Computed values

We ran r²SCAN and r²SCAN+rVV10 on Bi3 In1 Se6 [Cmc2_1] and found that its largest ω_LO among the polar modes is 235 cm⁻¹.
We ran r²SCAN and HSE06 on F6 Mg1 Rh1 [P312] and found that its largest ω_LO among the polar modes is 684 cm⁻¹.
We ran r²SCAN and r²SCAN+rVV10 on Al1 La3 Mg1 Se7 [P6_3] and found that its largest ω_LO among the polar modes is 398 cm⁻¹.
When Ca2 N1 Nb1 O3 [Cmc2_1] is calculated with r²SCAN, the largest ω_LO among the polar modes is 973 cm⁻¹.
We ran r²SCAN on BaMgO2 [P4/nmm] and found that its largest ω_LO among the polar modes is 582 cm⁻¹.
When Ca5 In2 Sb6 [Pbam] is calculated with r²SCAN and r²SCAN+rVV10, the largest ω_LO among the polar modes is 223 cm⁻¹.
When Cu2CrS4 [P-42m] is calculated with r²SCAN and r²SCAN+rVV10, the largest ω_LO among the polar modes is 491 cm⁻¹.
We ran r²SCAN on Be1 F6 Ho1 K1 [P2_1/m] and found that its largest ω_LO among the polar modes is 934 cm⁻¹.
When Al1 Ba1 O6 Ru1 [P312] is calculated with r²SCAN and HSE06, the largest ω_LO among the polar modes is 748 cm⁻¹.
We ran r²SCAN on α-SnF2 and found that its largest ω_LO among the polar modes is 509 cm⁻¹.
We ran r²SCAN and r²SCAN+rVV10 on 2H-MoSe2 [P63/mmc] and found that its largest ω_LO among the polar modes is 354 cm⁻¹.
We ran r²SCAN+U and HSE06 on Cr1 Gd1 O4 [I4_122] and found that its largest ω_LO among the polar modes is 939 cm⁻¹.
We ran r²SCAN+rVV10 and HSE06 on C10H8MnO6 [C2/c] and found that its largest ω_LO among the polar modes is 3208 cm⁻¹.
We ran r²SCAN+rVV10 and HSE06 on Ba1 Mn1 S3 Sr1 [Pnma] and found that its largest ω_LO among the polar modes is 346 cm⁻¹.
In the lab, Fe1 O1 (cubic, Fm-3m) shows a zone-centre LO phonon of 526.6 cm⁻¹ (298 K, Fe1-xO, phonon dispersion spectrum). We ran r²SCAN+U and HSE06 on Fe1 O1 [C2/c] and found that its largest ω_LO among the polar modes is 601 cm⁻¹.
When SrCuScTe2Se [Cmcm] is calculated with r²SCAN and r²SCAN+rVV10, the largest ω_LO among the polar modes is 252 cm⁻¹.